Q: What does r2SCAN+rVV10 give for Sn2SF2 [I4/mmm, #139]?
A: The volume is 18 Å³/atom.

Q: What does DFT (r2SCAN) give for Pr2MgNiO6 [P21/c, #14]?
A: The formation energy is -2.8 eV/atom.